Simulation summary

According to rev-vdW-DF2//r2SCAN+rVV10, the reaction HfCp(NMe2)3 → Hf(C5H5)(NMe2)2* + NMe2* (HfCp(NMe2)3 = (cyclopentadienyl)tris(dimethylamido)hafnium) at a full inhibitor layer of ethanol (bound by EtOH → C2H5O* + ½ H2; 4.7 per nm²), less one molecule per cell, on Cu(111) (clean surface) (1.48 nm² cell) (remark: not checked against measurements; a product has no bond to the surface, and might desorb; includes a rearrangement of the surface; the inhibitors move aside, over an unknown barrier) has an E(adsorbed products) − E(separated reactants) of -0.75 eV.